DFT results

hydroxylated (101) face of α-cristobalite SiO₂ with 4.9 OH nm⁻² present as single silanols, band of the skeletal bend at CH bonded to two C and O (mixed with the skeletal bend at Al bonded to C and three O; rock of CH3 bonded to C; one mode per cell) at the reacting site after the step O-SiMe3* + AlMe2(OiPr) → O-AlMe(OiPr)* + SiMe4 (earlier: SiMe3(NMe2) binds at O-H and loses NMe2 as HNMe2), supercell cross-section 1.6 nm² by r2SCAN+rVV10 (remark: such values missed their lab check in r2SCAN+rVV10; the product may have lower forms) => harmonic wavenumber 439 cm⁻¹, ω_harm (D in place of H) 397 cm⁻¹